According to MACE-MPA-0 (machine-learned potential), RbYbS<sub>2</sub> (space group P6<sub>3</sub>/mmc, #194) (remark: doubtful: it relaxed to a cell whose proportions differ from the given one's by over 8%) has a formation energy of -1.3 eV/atom.
At the DFT (PBEsol) level, InAlO3 (space group R3c) (-0.5% biaxial strain in the (0001) plane) shows a lowest optical phonon at the zone centre (negative if imaginary) of 145.8 cm⁻¹, a mean electronic relative permittivity of 4.236, a long-wavelength refractive index (mean over directions) of 2.058 and a birefringence (extraordinary less ordinary index) of -0.063.
According to r2SCAN0, C7H12Cl6N6O6 (space group C2) (at 1 GPa) has a computed smallest direct gap of 6.406 eV.
According to r2SCAN+rVV10, SnZrSe<sub>4</sub> (space group C2/m, #12) has a density of 5.474 g/cm³, a mean distance to the nearest neighbour of 2.693 Å, a lattice constant a of 12.70 Å, a lattice constant b of 3.797 Å, a lattice constant c of 6.690 Å and a β of the conventional cell of 98.72 °.